| Crystal | Case | Theory | Remark | Harmonic wavenumber [cm-1] | Harmonic wavenumber with D in place of H [cm-1] |
|---|---|---|---|---|---|
| AlN(10-10), with one NH2 on each top Al and one H on each top N | band of the symmetric N-H stretch of weakly hydrogen-bonded NH2 bonded to Al (one mode per cell) at the reacting site after the step N-H* + Hf(NMe2)4 → N-Hf(NMe2)3* + HNMe2, 0.9 nm² cell | r²SCAN+rVV10 | noisy force constants; the product may have lower forms | 3479 | 2518 |